B2NP [P-4m2], uniaxial strain ∥ [001]: +0.5% / HSE06@PBE / computed bandgap energy: 1.39 eV